Simulation summary

SevenNet-0 (machine-learned potential) run on BeHgCdS3 in Imm2 (remark: without LO-TO splitting) finished: ω_max(Γ) = 509 cm^-1
HSE06 run on La3SbBiAs in C2/c, monoclinic finished: formation enthalpy = -1.52 eV per atom
HSE06 run on Ba3Hf3Sb2P4 in P-1, triclinic finished: average DOS within approximately ±0.4 eV of the Fermi level = 0.143 states/eV per atom, enthalpy of mixing ΔH_mix from the R-3m end members BaHfP2 and BaHfSb2 = 36.51 meV atom⁻¹
HSE06 run on Sn7Ge3Pb2 in P3m1 finished: formation enthalpy = 0.10 eV per atom
PBEsol run on TaW3Mo4 in Pmmm, orthorhombic finished: volume = 15.7 Å^3/atom
MACE-MPA-0 (machine-learned potential) run on BaCd2CuO4 in Amm2, orthorhombic (remark: doubtful: the cell and its end members may not have kept one structure) finished: enthalpy of mixing ΔH_mix from the Cmmm end members BaCu3O4 and BaCd3O4 = 39.42 meV atom⁻¹
WC run on LiMn2IO6 in R3, rhombohedral finished: largest single-site spin moment (m_max) = 4.225 μB
HSE12 run on NaLaVO4 in P4/nmm, tetragonal, -0.75% strain applied along the [001] axis (remark: not the ground state) finished: calculated VBM–CBM gap = 3.28 eV
AM05 run on Mg2HgZn3Te6 in P3m1, trigonal (remark: doubtful: it includes the strain energy of another functional's geometry) finished: formation enthalpy = -0.49 eV per atom
PET-OMat-S (machine-learned potential) run on TaRh2Ru in P4/mmm, tetragonal finished: G_VRH = 133.9 GPa, Young's modulus (Voigt–Reuss–Hill average) = 342.0 GPa, elastic stiffness c11 = 360.7 GPa, elastic stiffness c12 = 212.5 GPa, elastic stiffness c13 = 192.3 GPa, elastic stiffness c33 = 386.1 GPa
r²SCAN+rVV10 run on Sn2HfSiO6 in R3, rhombohedral, -2% isotropic strain within the (0001) plane (remark: without LO-TO splitting) finished: ω_max(Γ) = 740 cm^-1
PBEsol run on NaAlSnTe2Se2 in C2, monoclinic finished: volume = 32.1 Å^3/atom
LDA run on AlZr3 in P-6m2, hexagonal, using the MgZr3 cell parameters finished: calculated VBM–CBM gap = 0.00 eV [lab value: unstrained AlZr3 (Pm-3m): band gap = 0 eV (a metal, no gap)]
PET-OMat-S (machine-learned potential) run on VOsPt2 in P4/mmm, tetragonal finished: formation enthalpy = -0.30 eV per atom
EAM (force field) run on Ta3Ni in Pm-3n, cubic (remark: without LO-TO splitting) finished: ω_max(Γ) = 242 cm^-1
PBEsol run on In3Ga3P5As in P3m1, trigonal finished: lowest ω_opt(Γ) (< 0 if imaginary) = 33.09 cm^-1, mean κ_lat (T = 300 K) = 16.86 W m-1 K-1, phonon thermal conductivity κph in the plane normal to c at 300 K = 19.69 W m-1 K-1, average lattice thermal conductivity of the isotopically pure crystal at 300 K = 17.09 W m-1 K-1